Computed values

CH3NHCHC adsorbed on Ni(111); rev-vdW-DF2 (remark: this method missed its lab check); formation energy (against CH4(g), NH3(g) and H2(g)): 2.87 eV